DFT results

[SevenNet-0+D3(BJ) (machine-learned potential)] C18H10Te4 in #2: formation energy = 0.1 eV/atom